| Formula | Case | Method | Remark | Substitutional formation energy E_form (Sc supplied by solid scandium, Si removed to solid silicon) [eV] | Solute segregation energy (zero at the corresponding site 5.0 Å deep, negative where this site is more stable) [eV] |
|---|---|---|---|---|---|
| substitutional Sc at the Si site 1.6 Å below the Ni/Si-terminated NiSi(010) surface | axes b < a < c | RPBE on rescaled rev-vdW-DF2 geometries | the same calculation in rev-vdW-DF2 missed its lab check on pure metals | 0.07 | -0.30 |